DFT results

ωB97M-V//ωB97X-D3(BJ) predicts that gaseous Mn(EtCp)2⁻ (singlet, anion of: bis(ethylcyclopentadienyl)manganese) has an electronic energy of the quintet relative to the singlet of 0.58 eV.